Simulation summary

Compound; Case; Functional; Remark; E_a,overall (largest rise from any state to a later one, incl. desorption) [eV]
β-ZrF4(100) with one extra ZrF4 unit; ligand transfer F* + AlCl(CH3)2 → CH3* + AlFCl(CH3), which hands CH3 to the added Zr atom (originally bonded to 6 F), simulation cell with a 1.54 nm² cross-section parallel to the surface; HSE06-D3(BJ)//r²SCAN+rVV10; "r2SCAN+rVV10 missed its lab check on barriers; a higher saddle may lie on the way; a lower path may exist; a surface atom is also pulled from its site; the product has a lower form"; 2.72